[HSE06 on r²SCAN geometries] non-crystalline In–Ga–Zn oxide with [In]:[Ga]:[Zn] = 1:4:1, O atom (bonded to 2 Ga and 1 Zn at 1.86 to 2.08 Å), pristine structure from quench run 3 (remark: such values missed their lab check; a learned potential made the glass): quadrupole coupling C_Q of ¹⁷O = 4.92 MHz
[r2SCAN] non-crystalline In–Ga–Zn oxide with [In]:[Ga]:[Zn] = 5:1:6, O atom (bonded to 2 In, 1 Ga and 1 Zn at 1.88 to 2.25 Å), pristine structure from quench run 6 (remark: such values missed their lab check; a learned potential made the glass; the sign means little, as η is near 1): quadrupole coupling C_Q of ¹⁷O = 1.80 MHz, field-gradient asymmetry η = 1
[r2SCAN] non-crystalline In–Ga–Zn oxide with [In]:[Ga]:[Zn] = 1:2:1, O atom (bonded to 1 Ga and 3 Zn at 1.91 to 2.08 Å), pristine structure from quench run 5 (remark: such values missed their lab check; a learned potential made the glass): quadrupole coupling C_Q of ¹⁷O = 1.34 MHz, field-gradient asymmetry η = 0.78
[HSE06 on r²SCAN geometries] amorphous Ga-Zn mixed oxide with a molar Ga-to-Zn ratio of 5:1, O atom (bonded to 3 Ga at 1.84 to 1.87 Å), pristine structure from quench run 5 (remark: such values missed their lab check; a learned potential made the glass): quadrupole coupling C_Q of ¹⁷O = 5.15 MHz